Calculated properties

Task: estimate the DFT (PBE) result for Cu3S2Se2V (space group Cmm2).
Answer: mean distance from Se to its 4 nearest neighbours 2.418 Å

Task: estimate the DFT (PBE) result for Be3SSe2TeZn (space group Cm).
Answer: mean distance from Se to its 4 nearest neighbours 2.325 Å and mean distance from Te to its 4 nearest neighbours 2.438 Å

Q: What does DFT (PBEsol) give for MgCdTeSe (space group I212121)?
A: The mean distance from Se to its 4 nearest neighbours is 2.632 Å.

Task: estimate the DFT (PBEsol) result for Cs4H4O16S3Se (space group P1).
Answer: mean distance from Se to its 4 nearest neighbours 1.673 Å

Task: estimate the DFT-LDA result for Be6SeTe5 (space group Cm).
Answer: mean distance from Se to its 4 nearest neighbours 2.244 Å and mean distance from Te to its 4 nearest neighbours 2.407 Å

Q: What does DFT (PBEsol) give for CdHgSe4Zn2 (space group Pm)?
A: The mean distance from Se to its 4 nearest neighbours is 2.546 Å.

Q: What does DFT (PBEsol) give for Mg4SeSTe2 (space group Pm)?
A: The mean distance from Se to its 4 nearest neighbours is 2.589 Å and the mean distance from S to its 4 nearest neighbours is 2.494 Å.

Q: What does DFT (PBE) give for OSeZn2 (space group Cmmm)?
A: The mean distance from Se to its 4 nearest neighbours is 2.460 Å.